formula; symmetry; functional; D(E) averaged from about 0.2 eV below to about 0.2 eV above E_F [states/eV per atom]
YbAg₂P₂; P3̄m1; LDA; 0.749